First-principles data

Li3Ba2NbN4 (C2/c, monoclinic) was studied in r²SCAN, where its heat of formation equals -0.99 eV atom⁻¹.

Li2AgIn2AlTe6(110) surface (I-42d, tetragonal) was studied in r²SCAN, where its IP equals 5.73 eV.

Within rev-vdW-DF2, PtO2 (Cmce) is found to have a volume per atom of 12.3 Å³/atom.

Within r2SCAN+U+rVV10, RbMnZrF7 (C2/m, monoclinic) (remark: the magnetic order is undecided) is found to have a largest site-resolved magnetic moment of 4.29 μ_B, a spontaneous magnetization of 0.00 T and a min(E_non-FM) − EFM of -0.5 meV per magnetic atom.

Within anisotropic Eliashberg theory in r2SCAN, Nb3As2Te2 (P-3m1) is found to have a r2SCAN superconducting critical temperature from the anisotropic Eliashberg equations of 5.3 K.

Within GGA-PBEsol, HfRhSi (P-62m) is found to have a shear modulus of 99 GPa and a Young's modulus E of 257 GPa.

GeSeS (Pmmn, orthorhombic) was studied in r2SCAN+D4 with independent particles and HSE06's gap, where its variation of the optical absorption onset with polarisation equals 0.92 eV, its theoretical maximum solar cell efficiency for a film 500 nm thick equals 15.3 %, its electronic contribution to the relative permittivity at the independent-particle level equals 6.51 and its linear absorption coefficient at a wavelength of 589 nm equals 1.17 per μm.

Within HSE, Mo2O3 (R-3c, rhombohedral) is found to have a volume per atom of 10.7 Å³/atom.